Calculated properties

Formula  Symmetry  Case  Functional  Remark  net magnetic moment μ [μB per atom]  measured
Ti$_2$VO$_6$  No. 58  (100) face, 4.7 Å film  DFT (r2SCAN)  -  0.1  -
Zr2CrWTa4C8  P-1  -  DFT (r2SCAN)  -  0.1  -
diiron boride (Fe$_2$B)  No. 140  -  DFT (PBEsol)  -  1.1  saturation moment per atom 1.27 μB (0 K, absolute saturation)
HfMnIrRh  No. 216  -  r2SCAN-L  -  1.2  -
Pt$_4$NiGa  No. 65  (100) face, 7.8 Å film  DFT (PBEsol)  -  0.1  -
dysprosium aluminate perovskite  -  -  HISS  -  1.0  -
MoCo$_2$  No. 194  (10-10) face, 12.0 Å film  DFT (PBEsol)  -  0.2  -
VCr$_2$Mn  No. 216  (110) face, 4.0 Å film  rMS-RPBEl  doubtful  0.1  -
LaMnRuP$_2$  No. 119  (100) face, 6.0 Å film  DFT (PBEsol)  doubtful  0.2  -
NiCuTe  -  (001) film, about 12 Å thick (on the ordered crystal's own axes), with Fe for the outermost Cu  MS-PBEl  -  0.6  -
Cu$_2$MoBr$_6$  No. 148  -  HSE03  -  0.2  -
MgMnP  No. 129  (100) face, 3.7 Å film  hybrid DFT (HSE06)  -  1.3  -
Co$_2$PdNi  No. 187  -  DFT (r2SCAN)  -  1.2  -
PdCrO4  Cmmm  -  r2SCAN+rVV10  -  0.3  -
FePt2  P-62m  (10-10) surface, 19.1 Å film  r2SCAN+rVV10  -  1.4  -
CaFe$_2$Si$_2$  No. 139  (101) face, 10.8 Å film  rMS-RPBEl  -  0.8  -